DFT results

rhombohedral Cl₃KSr (space group R3c) was studied in HSE, where its computed band gap equals 6.7 eV.

Within r2SCAN+rVV10, Sc2CF2 (space group P-3m1) is found to have a computed band gap of 1.2 eV.